First-principles data

Compound; Space group; Method; Remark; ΔE_mix vs. P21/m LaZnHfAs₃ and P21/m LaHgHfAs₃ [meV per atom]
La₂ZnHgHf₂As₆; Pm, No. 6; TM; doubtful: it includes the strain energy of another functional's geometry; 5.521